MS1 gives a (1 0 0) slab of Ti$_2$ZnSn (I4/mmm) (8.0 Å thick) a density of states within about 0.2 eV of the Fermi level of 0.968 states/eV per atom.
GGA-PBEsol predicts that a (10$\bar{1}$0) slab of Mg$_2$Pd$_3$Sn (P$\bar{3}$m1) (3.9 Å thick) (remark: doubtful) has a density of states within about 0.2 eV of the Fermi level of 0.340 states/eV per atom.
GGA-PBEsol gives a (10$\bar{1}$1) slab of Fe$_3$Ga$_2$ (R$\bar{3}$m) (12.5 Å thick) a density of states within about 0.2 eV of the Fermi level of 0.776 states/eV per atom, a spin polarisation near the Fermi level of -39.25 % and a largest spin moment on one atom of 2.296 μB.
HSE06 gives CrRu$_3$ (Pmmn) a density of states within about 0.2 eV of the Fermi level of 0.757 states/eV per atom.
r²SCAN predicts that a (11$\bar{2}$0) slab of Hf$_2$PdNi$_3$Al$_2$ (P3m1) (10.2 Å thick) has a density of states within about 0.2 eV of the Fermi level of 0.622 states/eV per atom.
BEEF-vdW gives Hf$_3$Ru$_2$Pd (P4/mmm) a density of states within about 0.2 eV of the Fermi level of 0.600 states/eV per atom.
HLE17 predicts that alpha-chromium metal has a density of states within about 0.2 eV of the Fermi level of 0.909 states/eV per atom and a mean Fermi velocity of 5.044 10⁵ m/s.
HISS predicts that a (10$\bar{1}$0) slab of CaPd$_2$NiGa$_4$ (R$\bar{3}$m) (6.0 Å thick) has a density of states within about 0.2 eV of the Fermi level of 0.337 states/eV per atom.